HISS predicts that V_O near the nitrided SiO2/polar-face 4H-SiC interface (2.3 Å into the amorphous SiO2 from interface 2, the C face, (000-1), of 4H-SiC against nitrided SiO2, at a site bonded to 2 Si) (remark: one site in one model; a metastable level in HSE06; the same calculation in HSE06 missed its lab check) has a +1/0 trap level above the valence band edge of 4H-SiC of 1.10 eV.